DFT results

| Compound | Symmetry | System | Theory | Strain-induced change in total energy [meV atom⁻¹] | Uniaxial tensile stress (negative in compression) [GPa] |
|---|---|---|---|---|---|
| Ba₃ZrTi₂O₉ | P4mm, no. 99 | +2.4% [100] uniaxial strain, lateral dimensions fixed | PET-OMat-S (machine-learned potential) | 5.904 | 5.479 |